First-principles data

Within r²SCAN, a neutral vacancy on the Na sublattice in tetragonal NaAlSi (space group P4/nmm) (24-atom cell) (remark: doubtful) is found to have a DOS within ~0.4 eV of E$_F$ of 0.159 states/eV per atom.
Within HISS, a 2D slab of monoclinic In$_2$SSe$_2$ (space group C2/m) (1 layer) is found to have an E$_{vac}$ − E$_{CBM}$ of 4.31 eV.
Within MACE-MPA-0+D3(BJ) (machine-learned potential), monoclinic GaAlInN$_3$ (space group Cc) is found to have a heat of formation of -0.72 eV atom⁻¹.
A (100) surface slab of Ta$_2$NbAl$_2$ (about 14 Å thick (on the ordered crystal's own axes), with Zn for the outermost Al) was studied in HSE, where its calculated energy band gap equals 0.00 eV.